Calculated properties

According to transition-state theory on rev-vdW-DF2//r2SCAN+rVV10, the reaction C4H7O* → C3H7* + CO* at a full inhibitor layer of butanal (bound by butanal → C4H7O* + ½ H2; 5.4 per nm²) on Pt(111) (clean surface) (supercell area of 1.67 nm²) (remark: r2SCAN+rVV10 missed its lab check on layers' densities and losses; the reference surface relaxed to a lower form; with estimated vibrations) has a log10[k₊ (s⁻¹)] for the forward reaction at 250 °C of -2.2.
According to transition-state theory on rev-vdW-DF2//r2SCAN+rVV10, the reaction C2H5O* → C2H5* + O* at a full inhibitor layer of ethanol (bound by EtOH → C2H5O* + ½ H2; 5.4 per nm²) on Co(0001) (clean surface) (supercell area of 1.47 nm²) (remark: r2SCAN+rVV10 missed its lab check on layers' densities and losses; with estimated vibrations) has a log10[k₊ (s⁻¹)] for the forward reaction at 250 °C of 1.3.